According to r2SCAN meta-GGA, a free-standing (101) slab, 1.87 nm thick, of CuAl2 (copper dialuminide) (space group I4/mcm) (30-atomic-layer slab, both surfaces Al-terminated, unrelaxed spacing of 0.34 Å to the subsurface Cu layer, T = 300 K, transport along [010]) (remark: not checked against measurements) has a width-normalized ballistic conductance at ΔE_F = -0.2 eV of 14.0 G₀/nm, a width-normalized ballistic conductance at ΔE_F = -0.1 eV of 14.7 G₀/nm, a width-normalized ballistic conductance at ΔE_F = +0.1 eV of 13.5 G₀/nm and a width-normalized ballistic conductance at ΔE_F = +0.2 eV of 14.3 G₀/nm. According to r2SCAN-D4//ωB97X-D3(BJ), the gas-phase dissociative electron attachment e⁻ + Si(SiMe3)F2 → SiF2⁻ + SiMe3 (remark: not checked against measurements) has a minimum energy thermochemically required for the reaction at 0 K of 1.06 eV. According to HSE06 hybrid DFT, O_i–H_i in ordered Hf0.5Zr0.5O2 (space group Pc) (polar orthorhombic phase, Hf and Zr in alternate (001) planes, charge 0, spin 1/2, about C1 symmetry, nucleus: Zr with 7 O at 2.10 to 2.24 Å, 3.6 Å from the atom with the most spin) (remark: this charge is never the stable one; the isotropic part lacks core polarization) has an axial hyperfine parameter b of ⁹¹Zr (defined by A∥ = a + 2b) of -0.92 MHz. At the r2SCAN meta-GGA level, a Zn atom (neighbours O at 1.88, 1.96 and 2.02 Å; H at 1.66 Å; nearest metal Zn at 2.84 Å; 1.66 Å from the defect) at an O vacancy holding one H (charge -1; as H on metal; the missing O was bonded to 1 Ga and 3 Zn; nearest metals Zn at 1.4 Å, Zn at 1.9 Å, Zn at 2.0 Å, Ga at 2.3 Å and Zn at 3.3 Å) in amorphous gallium zinc oxide with an atomic Ga:Zn ratio of 1:5 (remark: not checked against measurements; a learned potential made the glass; it may ionize in a larger cell; metals trap two of the electrons, and in HSE06 such forms are almost never as stable as charge +1; without the cell's charged background, about 0.2 eV higher per unit of positive charge; with the core hole its sign may differ) shows a Zn 1s binding energy shift without final-state effects, relative to the Zn average in the defect-free film of 0.27 eV and a change in the atom's initial-state Zn 1s binding energy on introducing the defect of 0.87 eV.